DFT results

Within PBEsol ΔSCF on r2SCAN+rVV10 geometries, a surface Hf atom (bonded to 3 O and 4 F, and to O of the adsorbate; 2.1 Å below the adsorbate-free surface's top heavy atom) beside intact adsorbed EtCOOH on fluorinated monoclinic HfO2(-111), with 18.3 F per nm² (coverage 0.76 per nm²) (remark: its lab check passed, but had no case like this; the surface is metastable, as it has a lower form; its calibration, in a metal, may not carry over; a bond of the surface opens; less sure for a transition metal in a compound) is found to have a Hf 4f7/2 core ionization energy (relative to the vacuum level of the surface with no adsorbate, calibrated using one experimental peak) of 24.31 eV. Within r2SCAN-D4//rev-vdW-DF2, solid Co(C10H16)(C5Me5) (C10H16 has SMILES CC1=C(C)C(C)C(C)=C1C) (molecular crystal, space group Pbca, 8 formula units per primitive cell, hypothetical packing copied from the Rh analogue) (remark: the same calculation in rev-vdW-DF2 missed its lab check on differences between like compounds) is found to have a static sublimation energy without vibrational contributions of 93.8 kJ mol⁻¹, an estimated sublimation enthalpy ΔH<sub>sub</sub> at 298 K (static ΔE<sub>sub</sub> − 2RT) of 88.9 kJ mol⁻¹ and a van der Waals (D4) contribution to the static-lattice sublimation energy of 67.5 kJ mol⁻¹. SiBrCl* → SiCl* + Br* on the Si-terminated Mo<sub>5</sub>Si<sub>3</sub>(110) surface was studied in harmonic transition-state theory on rev-vdW-DF2 (remark: this method missed its lab check on barriers), where its log10 of the forward rate coefficient in s⁻¹ at 200 °C equals 6.6, its log10 of the forward rate coefficient in s⁻¹ at 300 °C equals 7.7, its log10 of the forward rate coefficient in s⁻¹ at 400 °C equals 8.4 and its log₁₀(k_−1/s⁻¹), reverse step, per site with θ = 1 for each reacting adsorbate, T = 300 °C equals 3.6. The N<sub>O</sub>–Na<sub>Zn</sub> complex in wurtzite zinc monoxide (charge -1, C3v symmetry, local vibrational mode: the highest of 2, 2-fold degenerate) was studied in RPBE at r2SCAN's lattice (remark: its lab check passed, but had no case like this), where its harmonic vibrational frequency equals 629 cm-1.